Ba2PoF2 (I4/mmm); DFT-HSE06; theoretical energy band gap 2.83 eV
K2TlLaI6 (R3); r2SCAN+rVV10; average volume per atom 47.6 Å³/atom
Rb2Hg2Te2Se (No. 12); r2SCAN+rVV10; energy separation between the two highest valence bands 0.05 eV
Ba3PbBr4F4 (No. 99); r2SCAN shifted to the HSE06 gap with spin–orbit coupling; n(E ⊥ c) at 589 nm 1.96; index of refraction along c at a wavelength of 589 nm 1.92
Sc2Co3Al (No. 166); DFT-r2SCAN; avg. Bader vol. (Sc) 11.1 Å3; avg. Bader vol. (Co) 18.1 Å3; avg. Bader vol. (Al) 11.4 Å3
Sr2CoMoO6 (No. 225); r2SCAN+U; mean local plus induced spin moment per Co atom 3 μB
Sc6CoSn2 (No. 189); DFT-r2SCAN; net magnetization 0.17 T; spin polarisation P(EF) 43 %
tetragonal spinel cadmium manganite; r2SCAN+U shifted to the HSE06 gap; n(E ⊥ c) at 589 nm 2.29; index of refraction along c at a wavelength of 589 nm 2.06